First-principles data

Q: What does HSE06+SOC give for p-type carriers in Ge3As2Te6 (R3m)?
A: The Seebeck coefficient at 300 K (doping 1e+18 per cm³) is 46 μV/K, the Seebeck coefficient at 300 K (doping 1e+19 per cm³) is 47 μV/K, the Seebeck coefficient at 300 K (doping 1e+20 per cm³) is 45 μV/K and the Seebeck coefficient at 300 K (doping 1e+21 per cm³) is 7 μV/K.

Q: What does HSE06+SOC give for p-type carriers in rubidium hexafluorobismuthate (RbBiF6) (R-3) (remark: The holes are so heavy that they may hop rather than move in bands, which the calculation assumes)?
A: The Seebeck coefficient at 300 K (doping 1e+18 per cm³) is 858 μV/K, the Seebeck coefficient at 300 K (doping 1e+19 per cm³) is 660 μV/K, the Seebeck coefficient at 300 K (doping 1e+20 per cm³) is 461 μV/K and the Seebeck coefficient at 300 K (doping 1e+21 per cm³) is 264 μV/K.

Task: estimate the HSE06+SOC result for holes in FeRuTe4 (P2/m).
Answer: Seebeck coefficient at 300 K (doping 1e+18 per cm³) 416 μV/K, Seebeck coefficient at 300 K (doping 1e+19 per cm³) 224 μV/K, Seebeck coefficient at 300 K (doping 1e+20 per cm³) 77 μV/K and Seebeck coefficient at 300 K (doping 1e+21 per cm³) 21 μV/K

Task: estimate the HSE06+SOC result for p-type carriers in Ba3Ca2Si2N6 (C2/c).
Answer: Seebeck coefficient at 300 K (doping 1e+21 per cm³) 68 μV/K

Task: estimate the r2SCAN+SOC result for p-type carriers in Ba4Bi2O (P2_1/m) (remark: The undoped crystal's own electrons and holes change the coefficient by 10 μV/K or more up to 10¹⁸ per cm³ at 600 K and up to 10¹⁹ at 900 K, and the second set's often at heavier doping and lower temperature too. Those values hang on the gap, and on giving electrons and holes the same relaxation time. r2SCAN usually makes a gap too narrow. HSE06 gives these bands a gap of 0.61 eV).
Answer: Seebeck coefficient at 300 K (doping 1e+21 per cm³) 23 μV/K

Q: What does HSE06+SOC give for conduction electrons in ScInSe2 (R-3m)?
A: The Seebeck coefficient at 300 K (doping 1e+19 per cm³) is -375 μV/K and the Seebeck coefficient at 300 K (doping 1e+20 per cm³) is -187 μV/K.

Task: estimate the HSE06+SOC result for electrons in CaAl4Si2O10(OH)2 (Cc).
Answer: Seebeck coefficient at 300 K (doping 1e+18 per cm³) -386 μV/K, Seebeck coefficient at 300 K (doping 1e+19 per cm³) -198 μV/K and Seebeck coefficient at 300 K (doping 1e+20 per cm³) -59 μV/K

Q: What does r2SCAN+SOC give for p-type carriers in Sr3Rh8B6 (Fmmm) (remark: The undoped crystal's own electrons and holes change the coefficient by 10 μV/K or more up to 10²¹ per cm³ at 300 K, up to 10²¹ at 600 K and up to 10²¹ at 900 K, and the second set's often at heavier doping and lower temperature too. Those values, of which some even have their sign reversed, hang on the overlap, and on giving electrons and holes the same relaxation time. r2SCAN can close a real gap)?
A: The Seebeck coefficient at 300 K (doping 1e+18 per cm³) is 3 μV/K, the Seebeck coefficient at 300 K (doping 1e+19 per cm³) is 3 μV/K and the Seebeck coefficient at 300 K (doping 1e+21 per cm³) is -2 μV/K.